Computed values

the gas-phase ion-pair dissociation e⁻ + SiFBr → SiF⁺ + Br⁻ + e⁻ was studied in PBE0-D3(BJ)//ωB97X-D3(BJ) (remark: not checked against measurements), where its thermochemical threshold energy at 0 K equals 8.17 eV. Within PBE0-D3(BJ)//ωB97X-D3(BJ), the gas-phase dissociative electron attachment e⁻ + MeN=CH2 → CH2NCH2⁻ + H (parent molecule: N-methylmethanimine) (remark: not checked against measurements) is found to have a thermochemical threshold energy at 0 K of 3.00 eV. Within B2GP-PLYP-D3(BJ)//ωB97X-D3(BJ), dissociative ionization of gaseous CrCl3 into CrCl2 + Cl⁺ + 2 e⁻ by electron impact (remark: not checked against measurements) is found to have a thermochemical threshold energy at 0 K of 15.75 eV. Within r2SCAN-D4//ωB97X-D3(BJ), the gas-phase dissociative ionization e⁻ + Ru(EtCp)Et(CO) → Ru(EtCp)(CO)⁺ + C2H5 + 2 e⁻ (remark: not checked against measurements) is found to have a thermochemical threshold energy at 0 K of 9.20 eV.